Task: estimate the DFT (PBEsol) result for SrRhSn [P4/nmm] (+2% uniaxial strain along [110]).
Answer: density of states N(E) averaged over approximately E_F ± 0.2 eV 0.823 states/eV per atom, strain energy per atom 2.538 meV/atom and uniaxial tensile stress (negative in compression) 1.200 GPa

Q: What does HSE06 hybrid DFT give for N2ORu4Sn [P-6m2, No. 187]?
A: The density of states N(E) averaged over approximately E_F ± 0.2 eV is 0.524 states/eV per atom.

Q: What does MS-PBEl give for Au3In [P6_3/mmc, No. 194]?
A: The density of states N(E) averaged over approximately E_F ± 0.2 eV is 0.333 states/eV per atom.

Q: What does r2SCAN meta-GGA give for La2MgNPt [P4/mmm, No. 123]?
A: The density of states N(E) averaged over approximately E_F ± 0.2 eV is 0.472 states/eV per atom.

Task: estimate the HSE06 hybrid DFT result for HfMoRhZr [P4mm, No. 99] (at p = 3 GPa).
Answer: density of states N(E) averaged over approximately E_F ± 0.2 eV 0.611 states/eV per atom and mean carrier speed at the Fermi energy 4.310 10⁵ m/s

Task: estimate the r²SCAN+SOC result for OsGa [Pm-3m].
Answer: density of states N(E) averaged over approximately E_F ± 0.2 eV 0.680 states/eV per atom

Q: What does DFT (PBEsol) give for HfTiIr2Au2Ga2 [P-4m2]?
A: The density of states N(E) averaged over approximately E_F ± 0.2 eV is 0.477 states/eV per atom, the G_VRH is 35.63 GPa, the Young's modulus (Voigt–Reuss–Hill average) is 100.4 GPa, the single-crystal elastic constant C11 is 209.4 GPa, the single-crystal elastic constant C12 is 167.4 GPa and the single-crystal elastic constant C13 is 166.9 GPa.

Q: What does vdW-DF2 give for VMo2S5Se [P3m1] (on the lattice of WMo2S5Se)?
A: The density of states N(E) averaged over approximately E_F ± 0.2 eV is 0.211 states/eV per atom, the DOS spin polarization near E_F is -68.46 % and the maximum spin magnetic moment on a single atom is 0.910 μ_B.

Q: What does HISS give for GaRh2Zr [I4/mmm, No. 139]?
A: The density of states N(E) averaged over approximately E_F ± 0.2 eV is 0.196 states/eV per atom and the mean carrier speed at the Fermi energy is 9.006 10⁵ m/s.

Task: estimate the DFT (PBEsol) result for ordered ZnS0.25Se0.5Te0.25 [R3m, No. 160].
Answer: density of states N(E) averaged over approximately E_F ± 0.2 eV 0.195 states/eV per atom

Task: estimate the r2SCAN meta-GGA result for AgAl5 [C2/m, No. 12].
Answer: density of states N(E) averaged over approximately E_F ± 0.2 eV 0.353 states/eV per atom

Task: estimate the MS-PBEl result for CaCu4In [F-43m, No. 216].
Answer: density of states N(E) averaged over approximately E_F ± 0.2 eV 0.474 states/eV per atom

Task: estimate the r²SCAN+SOC result for Mo5Ta3 [Im-3m, No. 229] (with the lattice vectors of V3Mo5).
Answer: density of states N(E) averaged over approximately E_F ± 0.2 eV 0.434 states/eV per atom

Task: estimate the r2SCAN meta-GGA result for Ba2CoFeMn2P4 [C222, No. 21].
Answer: density of states N(E) averaged over approximately E_F ± 0.2 eV 0.675 states/eV per atom

Task: estimate the r2SCAN meta-GGA result for NNiSiSr [P4/nmm, No. 129].
Answer: density of states N(E) averaged over approximately E_F ± 0.2 eV 0.337 states/eV per atom

Q: What does PBEsol+SOC give for CoMn2Zn [P4mm, No. 99] (at p = 5 GPa)?
A: The density of states N(E) averaged over approximately E_F ± 0.2 eV is 0.929 states/eV per atom, the maximum spin magnetic moment on a single atom is 3.082 μ_B and the max. abs. orbital moment on a single atom is 0.042 μ_B.